Calculated properties

According to r2SCAN, lanthanum-site calcium in La6NbO12 (R-3) (sublattice concentration 1/12) has a lattice constant a of 10.29 Å, a lattice constant c of 9.887 Å, a mean distance from the doped site to its 7 nearest neighbours of 2.479 Å and a change in volume per atom of -0.880 %.
At the HSE06 level, Mg2SiO4 (I-42d) shows a lattice constant a of 6.955 Å and a lattice constant c of 6.503 Å.